As measured, BiFeO3 (R3c) has an ordered moment of 3.8 μB (for Fe, approximate). When cubic perovskite bismuth iron oxide is calculated with r2SCAN, the density of states within about 0.2 eV of the Fermi level is 0.394 states/eV per atom, the spin polarisation near the Fermi level is -46.83 % and the largest spin moment on one atom is 3.383 μB. We ran PBE on tetragonal Nb2MnB2 (P4/mbm) (ferromagnetic order) and found that its density of states within about 0.2 eV of the Fermi level is 0.526 states/eV per atom, its spin polarisation near the Fermi level is 30.55 % and its largest spin moment on one atom is 0.440 μB. When trigonal WSiC2 (P3m1) (ε_biax = +1% in the (0001) plane) is calculated with r2SCAN (remark: doubtful: the average over energy may be far from the value at the Fermi level itself, and can even change the other way), the density of states within about 0.2 eV of the Fermi level is 0.359 states/eV per atom. We ran r2SCAN on PdCuIn (P3m1) (on the lattice of AuCuIn) and found that its density of states within about 0.2 eV of the Fermi level is 0.352 states/eV per atom and its mean Fermi velocity is 8.953 10⁵ m/s. When LiCuBi2S6 (R3) is calculated with r2SCAN, the density of states within about 0.2 eV of the Fermi level is 0.635 states/eV per atom. When trigonal TaNbC (P3m1) (ε_biax = +0.75% in the (0001) plane) is calculated with PBE, the density of states within about 0.2 eV of the Fermi level is 0.301 states/eV per atom. We ran LDA on CoNiB (Fmmm) and found that its density of states within about 0.2 eV of the Fermi level is 0.821 states/eV per atom, its spin polarisation near the Fermi level is -24.92 % and its largest spin moment on one atom is 0.717 μB. We ran LDA on trigonal SbBAs2 (P-3m1) and found that its density of states within about 0.2 eV of the Fermi level is 0.375 states/eV per atom.